formula	symmetry	case	functional	volume [Å³ per atom]
GaNaSi	P6₃/mmc, No. 194	-	DFT (r2SCAN)	22.6
Zn₂CaSSe₂	I-4m2, No. 119	-	PET-OMAD-S (machine-learned potential)	24.6
HgSn₂O₂Cl₂	C2/m, No. 12	-	DFT (r2SCAN)	22.5
CdMgO₂	I-42d, No. 122	-	DFT (PBEsol)	13.8
Ni₂AgSi	I4/mcm, No. 140	-	DFT (PBEsol)	12.4
LiScBaSSe₂	Cmcm, No. 63	+1% biaxial strain in the (100) plane	HISS	23.6
Mo4W5	P-3m1	-	PET-OMat-S (machine-learned potential)	16.0
Au₂Ca₂AsP	P3m1, No. 156	-	DFT (PBEsol)	21.0
YScAl2N4	P4/mmm	-	hybrid DFT (HSE06)	11.0
Si₄C₃Ge	Pmm2, No. 25	-	hybrid DFT (HSE06)	12.3
AuPS₂	Cm, No. 8	-	r2SCAN+D3(BJ)	21.6
Al₄Ga₃InAs₈	R3m, No. 160	-	DFT (r2SCAN)	23.5